Computed values

At the DFT-r2SCAN level, rhombohedral Cu1 Fe2 Zr1 (R3m, No. 160) shows a formation enthalpy of -0.14 eV atom⁻¹.

At the DFT-r2SCAN level, hexagonal Ba3 Rh1 Se5 (P6̄2c, No. 190) shows a formation enthalpy of -1.67 eV atom⁻¹.

According to HSE06+D3, rhombohedral Bi2 Cu2 Se5 (R3̄m, No. 166) has a formation enthalpy of -0.26 eV atom⁻¹.

At the r2SCAN+rVV10 level, triclinic Ba1 Bi1 F7 Sn1 (P1̄, No. 2) shows a formation enthalpy of -3.10 eV atom⁻¹.